DFT results

Formula; Space group; Case; Functional; Remark; Result
platinum nickel silicide (PtNiSi); No. 119; (100) face, film thickness 5.8 Å; PBEsol; -; DOS within ~0.2 eV of EF 0.298 states/eV per atom
Co-Cu-Al compound CoCuAl; No. 216; (110) face, film thickness 7.7 Å; LDA; -; "DOS within ~0.2 eV of EF 0.950 states/eV per atom; spin polarization near the Fermi level -64.82 %; largest local magnetic moment (spin contribution) 1.562 Bohr magnetons"
rock-salt TiN; No. 225; -; PBE; -; "DOS within ~0.2 eV of EF 0.404 states/eV per atom; mean Fermi velocity ⟨vF⟩ 7.295 10⁵ m/s"
titanium niobium oxide (TiNbO4); No. 44; (100) face, film thickness 3.9 Å; PBEsol; doubtful: the average over energy may be far from the value at the Fermi level itself, and can even change the other way; DOS within ~0.2 eV of EF 0.947 states/eV per atom
palladium selenide (Pd4Se); No. 114; -; LDA; -; DOS within ~0.2 eV of EF 0.469 states/eV per atom
Ti-Mo-Al compound Ti2MoAl; No. 225; -; LDA; -; "DOS within ~0.2 eV of EF 0.696 states/eV per atom; mean Fermi velocity ⟨vF⟩ 3.177 10⁵ m/s"
Mo-Pt-Pd compound Mo2Pt3Pd; No. 25; (110) face, film thickness 4.5 Å; PBEsol; -; DOS within ~0.2 eV of EF 0.835 states/eV per atom
Nb-W compound Nb3W; No. 225; (110) face, film thickness 6.9 Å; PW91; -; DOS within ~0.2 eV of EF 1.139 states/eV per atom
hcp Ru; No. 194; -; RPBE; -; "DOS within ~0.2 eV of EF 0.818 states/eV per atom; mean Fermi velocity ⟨vF⟩ 6.680 10⁵ m/s"
Sr-Pb compound SrPb; No. 63; (010) face, film thickness 18.6 Å; r2SCAN; -; DOS within ~0.2 eV of EF 0.381 states/eV per atom
zirconium silicide (Zr2Si); No. 140; (100) face, film thickness 9.8 Å; PBEsol; -; DOS within ~0.2 eV of EF 0.780 states/eV per atom
Ti2V2CN; C2/m; (100) surface, 3.4 Å film; PBEsol; -; DOS within ~0.2 eV of EF 1.200 states/eV per atom
zirconium titanium silicide (ZrTiSi2); No. 31; (100) face, film thickness 3.7 Å; r2SCAN; -; DOS within ~0.2 eV of EF 0.588 states/eV per atom
tantalum boride (Ta3B4); No. 71; -; PBEsol; -; DOS within ~0.2 eV of EF 0.260 states/eV per atom
Mo-Mn compound MoMn; No. 65; -; PBEsol; -; "DOS within ~0.2 eV of EF 1.022 states/eV per atom; mean Fermi velocity ⟨vF⟩ 4.177 10⁵ m/s; spin polarization near the Fermi level 40.36 %; largest local magnetic moment (spin contribution) 1.484 Bohr magnetons"
Pd-Ni compound Pd2Ni5; No. 12; (100) face, film thickness 4.2 Å; revPBE; -; "DOS within ~0.2 eV of EF 1.628 states/eV per atom; spin polarization near the Fermi level -76.14 %; largest local magnetic moment (spin contribution) 0.829 Bohr magnetons"